DFT results

ZrI2, Br substituting for I (site 1 of 2) in a sheet, 1 in 24 by HISS (remark: doubtful: the step to a band edge, which was taken from another method's bands, may not hold here) -> theoretical widest DOS gap near the Fermi level EF 0.831 eV, theoretical energy separation between the highest filled and lowest empty states 0.831 eV
Ca2MgO3 in P-3m1, Ga substituting for Mg, 1 in 4 by rVV10 (remark: doubtful: the moment doesn't fit the electron count, so bands are partly filled on this k-mesh) -> theoretical widest DOS gap near the Fermi level EF 2.443 eV, theoretical energy separation between the highest filled and lowest empty states 0.000 eV
HfPtSe2Te2 in Cm, sheet, 1 layer by r2SCAN+D3(BJ)-ATM (remark: doubtful) -> ionization potential 5.06 eV
HfVBr6 in P-31m, neutral Hf interstitial, 24-atom cell by r2SCAN+D3(BJ) -> net spin magnetic moment per cell 9.001 Bohr magnetons, maximum local spin moment 2.484 Bohr magnetons
Ti2TaNbCo12 in P4/mmm, Ag substituting for Ti, 1 in 4 by PET-OMat-S (machine-learned potential) -> energy of substitution 3.52 eV
(112̄0)-oriented Ag₃Cu₂Al₃ surface in R3m, #160, 5.7 Å thick layer by HSE12s (remark: doubtful: it includes the strain energy of another functional's geometry) -> surface energy 0.97 J/m²
germanium monoxide in Pca2₁, #29, 2D sheet, 2 ML by rVV10 -> reciprocal of the direction-averaged inverse hole effective mass 2.320 m_0
Hf2Co2Au in P4/mbm, (100) surface, 10.4 Å film by HLE17 -> density of states N(E) averaged over approximately EF ± 0.2 eV 0.944 states/eV per atom
InGa2Al5N8 in Pmm2 by PBEsol -> theoretical widest DOS gap near the Fermi level EF 1.846 eV, theoretical energy separation between the highest filled and lowest empty states 1.846 eV
Hf₃Ti₃TeS₅Se₆ in P3, #143, pair in the far arrangement by rVV10 -> density of states N(E) averaged over approximately EF ± 0.4 eV 0.309 states/eV per atom
GaSi3Sn4Bi4 in Cm by r²SCAN -> enthalpy of formation 0.39 eV per atom
(1 0 0)-oriented ScGeO surface in P4/nmm, #129, 9.2 Å thick layer by PBEsol -> theoretical energy band gap 0.00 eV